| formula | case | functional | remark | result |
|---|---|---|---|---|
| ε-Au3In | in the setting with a < b | RPBE + Boltzmann transport | the same calculation in r2SCAN missed its lab check | ρ_ph along the a axis at 295 K 11.1 μΩ cm; b-axis phonon-limited resistivity at 295 K 14.4 μΩ cm; ρ_c(295 K), phonon-limited 15.8 μΩ cm; direction-averaged phonon-limited resistivity at 295 K 13.5 μΩ cm |
| bare W(110) slab | reaction ethanedithiol → C2H5S2* + H* (by S-H scission; ethanedithiol = 1,2-ethanedithiol), A = 1.13 nm² per cell | rev-vdW-DF2//r2SCAN+rVV10 | r2SCAN+rVV10 missed its lab check on barriers | E_TS − E_IS, with the adsorbed state as initial state (IS) 0.28 eV; transition-state level, with the zero of energy at the separated reactants -2.45 eV |